Calculated properties

r2SCAN with HSE06 band edges run on YPb2 contact on Si(110) (remark: this method failed its lab check) finished: Φ_Bn = 0.55 eV, Φ_Bp = 0.57 eV
r2SCAN+rVV10 with HSE06 band edges run on I41md TaAs(001) on R-3m Ge4As2Te7(0001) (remark: this method failed a lab check: a barrier's change between two metals on one substrate) finished: Φ_Bn = 0.08 eV, Φ_Bp = 0.04 eV